- trigonal SnBiSe (P3m1), nanosheet, 1L nanosheet: mTASK calculated direct gap E_g,dir 0.415 eV
- monoclinic Cd2Hg3STe4 (Cm): HSE06 hybrid DFT calculated direct gap E_g,dir 0.378 eV
- rhombohedral Li4BaAs2(11-20) slab (R-3m), thickness t = 11.1 Å: r2SCAN meta-GGA calculated direct gap E_g,dir 1.348 eV
- Pb3SnSe4, thin film exposing the (110) face, roughly 12 Å in thickness, a {100} face of the cubic parent, outermost tin substituted with germanium: r2SCAN meta-GGA calculated direct gap E_g,dir 1.187 eV
- LiSnBr3 (R3c), (11-20) surface, 14.4 Å film: HISS calculated direct gap E_g,dir 3.854 eV
- monoclinic In2GaAlTe4 (C2): HISS calculated direct gap E_g,dir 1.272 eV, directionally averaged hole effective mass (harmonic mean) 0.685 m_0
- trigonal Ac2SiBr2 (P-3m1): r2SCAN+D3(BJ) calculated direct gap E_g,dir 0.669 eV
- monoclinic MgCu2SiSSe3(010) slab (Cm), thickness t = 11.9 Å: HSE12 calculated direct gap E_g,dir 2.977 eV
- Na3Tl2Br5 (C2/m): HSE06 hybrid DFT calculated direct gap E_g,dir 4.364 eV
- monoclinic TlInF3(010) slab (C2/m), thickness t = 8.7 Å: HISS calculated direct gap E_g,dir 3.612 eV
- trigonal SrZnBiH(11-20) slab (P3m1), thickness t = 13.5 Å: DFT-LDA calculated direct gap E_g,dir 1.146 eV
- orthorhombic Rb2CdO2(001) slab (Pbcn), thickness t = 9.4 Å: HSE06 hybrid DFT calculated direct gap E_g,dir 2.380 eV